Formula; Space group; Theory; Result
YCuI4; P4/nbm; r2SCAN+D4; "density 5.35 g/cc; energy relative to competing phases 123 meV per atom"
tetragonal nickel copper hydride Ni₂CuH₃; I4/mmm, tetragonal; DFT (r2SCAN); "density 7.87 g/cc; energy relative to competing phases 67 meV per atom; cohesive energy Ec 3.31 eV/atom; density of states at the Fermi energy 0.31 per eV per atom"
rhombohedral Sn₂MgCa₂Li₂Te₆; R3̄m, rhombohedral; DFT (r2SCAN); "density 4.87 g/cc; energy relative to competing phases 42 meV per atom; cohesive energy Ec 3.32 eV/atom"
orthorhombic Be₂P₂O₇ (beryllium pyrophosphate); Pnma, orthorhombic; DFT (r2SCAN); "density 2.63 g/cc; energy relative to competing phases -5 meV per atom; cohesive energy Ec 5.74 eV/atom"
hexagonal intermetallic CaLaAl; P6₃/mmc, hexagonal; DFT (r2SCAN); "density 3.77 g/cc; cohesive energy Ec 3.53 eV/atom; density of states at the Fermi energy 0.184 per eV per atom"
tetragonal potassium iridium silicide KIr₄Si₄; P4/mmm, tetragonal; DFT (r2SCAN); "density 11.04 g/cc; energy relative to competing phases 128 meV per atom; cohesive energy Ec 5.85 eV/atom; density of states at the Fermi energy 0.13 per eV per atom"
monoclinic Zn₄Cu₂LaCa₃Sr₂Si₆; C2/m, monoclinic; DFT (r2SCAN); "density 4.21 g/cc; energy relative to competing phases 11 meV per atom; cohesive energy Ec 3.61 eV/atom; density of states at the Fermi energy 0.16 per eV per atom"
tetragonal barium lead tin oxide Ba₃PbSn₄O₁₂; P4mm, tetragonal; DFT (LDA); "density 7.88 g/cc; energy relative to competing phases 17 meV per atom"
tetragonal intermetallic Pt₂CuGa; I4/mmm, tetragonal; DFT (r2SCAN); "density 15.60 g/cc; energy relative to competing phases -30 meV per atom; cohesive energy Ec 5.04 eV/atom; density of states at the Fermi energy 0.24 per eV per atom"
rhombohedral scandium molybdenum oxide Sc₃MoO₆; R3̄, rhombohedral; r2SCAN+U; "density 4.50 g/cc; energy relative to competing phases 18 meV per atom"
monoclinic Ga₃Te₂Se; Cm, monoclinic; rev-vdW-DF2; "density 5.20 g/cc; energy relative to competing phases 10 meV per atom"
orthorhombic scandium aluminum selenide ScAlSe₃; Pnma, orthorhombic; DFT (r2SCAN); "density 3.89 g/cc; energy relative to competing phases -18 meV per atom; cohesive energy Ec 4.55 eV/atom"